Simulation summary

beryllia (BeO) [No. 186], (0001) surface, structure: wurtzite, slab: 21.9 Å, cut: stepped, surface cell: 5.39 × 5.39 Å, cell angle: 60°, site: O on one of the two faces, depth below the outermost atom: 0.70 Å
functional: r2SCAN
remark: may depend on the slab's thickness
QTAIM atomic charge: -1.71 e
closest O-Be contact: 1.527 Å

fluorine substituting for oxygen in amorphous indium gallium zinc oxide (In:Ga:Zn = 3:1:2), O site, original bond lengths Ga–O 1.85 Å, Zn–O 2.02 and 2.05 Å, In–O 2.11 Å
functional: HISS
remark: a learned potential made the glass; not checked against measurements; one site in one model
Fermi level, counted upwards from the conduction band minimum, at which the ion takes two electrons and parts into a neutral O vacancy and a distant ion (charge +1): 0.29 eV

the reaction SiH3Cl* → SiH3* + Cl* on Si-terminated tetragonal WSi2(112) precovered with 6.4 Br per nm², 1.24 nm² cell
functional: RPBE//rev-vdW-DF2
remark: the layer has a lower arrangement that the search missed; the surface itself rearranges; the layer rearranges into a higher form than its reference, and a lower one may exist
transition-state energy referenced to the vapor-phase reactant: 2.91 eV

single Os atom adsorbed on Cu(110)
functional: r2SCAN+rVV10
remark: this method missed its lab check on metal adatoms; one such structure, met by chance
adsorption energy from the isolated gas-phase atom, surface-incorporated or rearranged configuration: -5.696 eV

Mo(110) (clean), band of the C-H stretch of CH3 bonded to Mo and Si (the lower in wavenumber of 2 such; 2 modes per cell) at the reacting site before the step Cl* + SiMe3* → SiMe3Cl (earlier: SiMe3Cl dissociates at its bond to Cl), 1.1 nm² supercell
functional: rev-vdW-DF2
bond length averaged over the stretching bonds: 1.138 Å

gallium(III) nitride (GaN), (Fe_Ga + Li_Ga) complex, charge -2, Cs symmetry, local vibrational mode: the 6th highest of 9, mainly a stretch of N-Li, in a phonon gap
functional: r2SCAN
kinetic energy distribution (KED) fraction for the Li atom in the defect: 0.45
fraction of the mode's kinetic energy on one N atom 2.05 Å from the defect Li atom: 0.42
fractional contribution to the mode kinetic energy from a Fe atom in the neighbourhood of the defect: 0.02
angle between the c axis and the displacement of the defect Li atom: 57 deg

solid ScF₃ [Pm-3m], etch reaction ScF3(s) + Hdmae(g) → ScF2(dmae)(g) + HF(g) (dmae = 2-dimethylaminoethoxide)
functional: r2SCAN+rVV10
energy of the overall reaction per atom removed: 3.26 eV

α-quartz SiO2 [P3221], Ge on Si's site next to a vacancy of O, net spin 0 μB at charge +2 and 1 μB at charge +1
functional: HSE06
remark: one charge is never the lowest (negative U); an unsure charge correction
configuration coordinate displacement ΔQ for the +2/+1 transition: 6.73 amu^½ Å
maximum atomic displacement between charge states +2 and +1: 0.74 Å

α-aluminium oxide, Be_Al defect, charge 0, spin 1/2, about C1 symmetry, nucleus: Al with 6 O at 1.85 to 1.97 Å, 3.35 Å from the atom with the most spin
functional: DD-PBE0 on HSE06 geometries
quadrupole coupling constant C_Q(²⁷Al): 1.85 MHz
Voronoi spin population of the atom: 0.000 electrons

gas-phase protolysis Ni(CH2CHCH2)Cp + CH3CH2OH → Ni(CH2CHCH2)(CH3CH2O) + CpH
functional: CCSD(T)//ωB97X-D3(BJ)
remark: the same calculation in ωB97M-V missed its lab check on transition metals' reaction enthalpies; a large T1 diagnostic
enthalpy of reaction at 298 K: 142.9 kJ mol⁻¹

SiH₂I₂ + Al(CH₃)₂Cl → SiHClI₂ + AlH(CH₃)₂ (gas-phase ligand exchange)
functional: PW6B95-D3(BJ)//ωB97X-D3(BJ)
remark: not checked against measurements; the saddle lies below the separated products
H(TS) − H(separated reactants) at 298 K on the singlet (S = 0) surface: 63.9 kJ mol⁻¹

In₂O₃(111) (bixbyite, Ia-3, fluorinated surface, 3.4 F/nm²), ligand transfer F* + SiHCl(CH3)2 → Cl* + SiHF(CH3)2, which hands Cl to a top In atom (originally bonded to 3 O and 3 F), surface unit cell of 1.78 nm²
functional: r2SCAN+rVV10
remark: not checked against measurements; the reagent may bind far more strongly at the surface's O
energy of adsorption before the reaction step (negative if bound): -0.51 eV

Ge(110) with a monolayer of H (one on each outermost Ge atom), etch step (*Ge)(*GeH)2Ge• + CF3I(g) → (*Ge)(*GeH)2GeI + CF3(g) (the dangling bond taking I from CF3I), 1.36 nm² supercell
functional: HSE06-D3(BJ)//r2SCAN+rVV10
remark: not checked against measurements
energy change on adsorption of the intact reactant (negative if bound): -0.32 eV
E_rxn (non-interacting products minus non-interacting reactants): -0.57 eV
reaction energy from separated reactants to adsorbed products: -0.69 eV
desorption energy of the gas-phase product: 0.13 eV

pyridine adsorbed on bare zinc-blende ZnS(110), adsorbed as the whole molecule, 0.82 per square nanometre
functional: r2SCAN+rVV10
Q_Bader(adsorbate), net: 0.10 e
adsorbate-induced shift of the vacuum level: -1.15 eV

gaseous MoCl4(thf)2, name: tetrachlorobis(tetrahydrofuran)molybdenum
functional: binary-encounter-Bethe (BEB) theory on G0W0 levels//ωB97X-D3(BJ)
remark: not checked against measurements
total electron ionization cross section at 50 eV: 44.3 Å²
total electron ionization cross section at 70 eV: 46.4 Å²
total electron ionization cross section at 100 eV: 44.8 Å²
total electron ionization cross section at 200 eV: 35.2 Å²
total electron ionization cross section at 500 eV: 20.5 Å²
total electron ionization cross section at 1000 eV: 12.3 Å²

gaseous ZnEt(NEtMe), name: ethyl(ethylmethylamido)zinc
functional: binary-encounter-Bethe (BEB) theory on G0W0 levels//ωB97X-D3(BJ)
remark: not checked against measurements
incident electron energy at maximum ionization cross section: 78 eV

AbBcBbA BcCaCcB-stacked bilayer MoSi₂N₄ with parallel layer orientation, biaxial strain of -2%, stacking sequence read from the bottom up, capital letters denote anions
functional: LDA
remark: not checked against measurements
interlayer spacing d (between the facing atomic planes): 3.012 Å
potential step ΔV (upper minus lower vacuum): 104.3 mV
interlayer shear mode of rigid layers: 15.2 cm^-1
layer-breathing mode (LBM) frequency for rigid layers: 27.0 cm^-1
difference in mean electrostatic potential at the atomic sites (upper layer minus lower): 101.3 mV

a Si vacancy with added 2 H near the interface of nitrided SiO2 on 4H-SiC(11-20), 2.2 Å into the 4H-SiC from interface 1
functional: HISS
remark: one site in one model; the defect moves or rebonds away from this site; includes a wider rearrangement of the stack; a broken-symmetry spin state; not checked against measurements
total binding energy with respect to 2 isolated H atoms (positive = stable), with the charge state held at 0: 8.11 eV
binding energy (positive if bound) relative to 2 free H atoms (Fermi level at mid-gap of 4H-SiC): 8.04 eV

single Cl atom inserted into amorphous Ir₄₅Ta₅₅, in one cell, at the highest saddle of the easiest endless path, with nearby atoms Ta 2.33, Ta 2.36, Ta 2.38, Ta 2.46, Ir 2.51 Å away, without zero-point energy
functional: PBEsol on rescaled r2SCAN geometries
remark: not checked against measurements; the glass itself settled at a site, which makes this unsure; a most stable site has a host atom moved to another place, and a lower one may have been missed; an unconverged hop may be higher; for H in metallic glasses such barriers are mostly above the measured ones; a learned potential made the glass
diffusion barrier: 3.32 eV

InGaZnO4 (R3m) with Ce on 11.1% of the Zn sites (1.4×10²¹ cm⁻³), crystal with Ga and Zn in separate layers, periodic array of neutral dopants, at the undoped r2SCAN lattice, no spin-orbit coupling
functional: r2SCAN
remark: not checked against measurements; one dopant per cell can't show mixed charge states
no. of mobile electrons per dopant atom: 1

hydroxylated monoclinic ZrO2(-111), with 4.5 bridging OH per nm², Ti atom (bonded to 4 Cl, and to 2 O of the surface) of intact adsorbed TiCl4, coverage 0.75 per nm²
functional: r2SCAN ΔSCF on r2SCAN+rVV10 geometries
remark: not checked against measurements; a bond of the surface opens; less sure, as electrons probably drifted into a level that the hole pulls down; less sure for a transition metal in a compound
XPS chemical shift of Ti 2p3/2 vs. Ti bonded to 4 Cl in TiCl₄(g): -2.21 eV
Ti 2p3/2 final-state shift (screening part only) vs. Ti bonded to 4 Cl in TiCl₄(g): -1.58 eV

gaseous Ru(C6H6), name: (benzene)ruthenium
functional: binary-encounter-Bethe (BEB) theory on G0W0 levels//ωB97X-D3(BJ)
remark: not checked against measurements
total electron ionization cross section at 50 eV: 23.3 Å²
total electron ionization cross section at 70 eV: 24.0 Å²
total electron ionization cross section at 100 eV: 23.0 Å²
total electron ionization cross section at 200 eV: 18.0 Å²
total electron ionization cross section at 500 eV: 10.5 Å²
total electron ionization cross section at 1000 eV: 6.35 Å²

hafnon (hafnium orthosilicate), Mn_Hf defect, 0 charge state, S = 3/2, near-C2v symmetry
functional: DD-PBE0 on HSE06 geometries
sum of Hf atomic spin populations: 0.01 electrons
sum of Mn atomic spin populations: 3.16 electrons
sum of O atomic spin populations: -0.18 electrons
sum of Si atomic spin populations: 0.01 electrons

reaction MeCpH* → (MeCp)* + H* on Al-terminated D023-ZrAl3(110), MeCpH: 1-methylcyclopentadiene
functional: rev-vdW-DF2
remark: not checked against measurements
reaction energy for separately adsorbed reactants and products: -0.31 eV

antipolar orthorhombic Pbca HfO₂ with an yttrium cation fraction of 6.25% and a compensating oxygen-vacancy concentration of 1.56% of O sites, Hf₃₀Y₂O₆₃ SQS supercell, one configuration, matched to the polar phase's (111) plane at -1% biaxial strain, own lowest-energy orientation
functional: r2SCAN+rVV10
effective coordination of Y atoms: 6.9
average bond length of Y: 2.274 Å
effective coordination of Hf atoms: 6.7
average bond length of Hf: 2.121 Å
effective coordination of O atoms: 3.4
average bond length of O: 2.126 Å

Al₂O₃/Al₀.₂₅Ga₀.₇₅N(0001), Al atom (bonded to 1 O at 1.81 Å and 3 N at 1.89 to 1.91 Å; bonded to the added O; 1.7 Å into the Al0.25Ga0.75N from the interface at the N face (000-1) of Al0.25Ga0.75N) at an N dangling bond (backed by two Ga and one Al) with O in place of the N (charge 0; 1.2 Å into the Al0.25Ga0.75N from the interface at the N face (000-1) of Al0.25Ga0.75N) in a stack
functional: r2SCAN ΔSCF on HSE06 geometries
remark: atoms' shifts narrowly missed their lab check; one small model of the interface; the glass has partly ordered; the frozen core made Al's shifts 12% off in test molecules
change in the same atom's Al 2p binding energy on introducing the defect: 0.24 eV

hafnium mononitride (HfN) [No. 225], B substituting for N at the cation-centred (111) coherent twin boundary
functional: PBEsol on r2SCAN geometries
remark: not checked against measurements; the reference site may not be converged
segregation energy at the site closest to the fault plane (negative = bound): 0.079 eV
E_seg at the most stable site near the fault, negative for binding: -0.055 eV

MoBr₄* dissociation to MoBr₃* + Br* over Br-precovered (6.5 nm⁻²), Si-terminated tetragonal MoSi₂(112), 1.24 nm² surface supercell
functional: RPBE//rev-vdW-DF2
remark: the layer has a lower arrangement that the search missed; the saddle has no imaginary mode on a rigid slab; the surface itself rearranges; the layer rearranges into a higher form than its reference, and a lower one may exist; getting through the layer probably has a higher barrier
transition-state energy referenced to the vapor-phase reactant: 4.31 eV

cubic MgO (100) slab model (rock salt, Fm-3m, 8 cation layers, no substrate), 4 adsorbed HF per face in a 2×2 cell (35 Å²)
functional: r2SCAN+rVV10
remark: not checked against measurements
interlayer relaxation between cation layers 1 and 2 relative to the bulk (numbered from the surface, averaged over both faces): 54.9 %
interlayer relaxation between cation layers 2 and 3 relative to the bulk (numbered from the surface, averaged over both faces): -0.2 %
interlayer relaxation between cation layers 3 and 4 relative to the bulk (numbered from the surface, averaged over both faces): 0.1 %
interlayer relaxation between cation layers 4 and 5 relative to the bulk (numbered from the surface, averaged over both faces): 0.1 %

β-silicon nitride, Os_Si defect, charge -1, spin 1/2, about Cs symmetry, nucleus: Si with 4 N at 1.68 to 1.76 Å, 2.97 Å from the atom with the most spin, mean of 2 alike
functional: PBEsol on HSE06 geometries
remark: the isotropic part lacks core polarization
isotropic hyperfine constant a(²⁹Si): -25.4 MHz
²⁹Si dipolar hyperfine coupling T (A∥ = a_iso + 2T): -1.18 MHz

wurtzite Al0.67Sc0.33N with Mg on 4.17% of the cation sites and Hf on 4.17% of the cation sites, stress-free, one quasi-random Al28Sc16Hf2Mg2N48 cell, uniform polarization reversal through the layered hexagonal structure
functional: r2SCAN
remark: not checked against measurements
ΔE between final and initial polarization states, E_final − E_initial, with dopants kept on their original sites: 7.0 meV per formula unit
spontaneous polarization P_s (half the switched charge along c): 105.3 μC/cm2

amorphous Ga-Zn-O with Ga:Zn = 1:2, Zn atom (with a share of the trapped electrons; neighbours O at 1.94 and 1.97 Å; nearest metal Zn at 2.37 Å; 2.89 Å from the defect) at interstitial H (charge -1; as a hydroxyl; nearest metals Ga at 2.4 Å, Zn at 2.4 Å, Zn at 2.5 Å, Zn at 2.6 Å and Zn at 2.7 Å)
functional: LAK ΔSCF on r2SCAN geometries
remark: not checked against measurements; a learned potential made the glass; metals trap two of the electrons, and in HSE06 such forms are almost never as stable as charge +1; without the cell's charged background, about 0.2 eV higher per unit of positive charge
Zn 2p XPS binding energy shift vs. the mean over Zn atoms in the defect-free film: -0.12 eV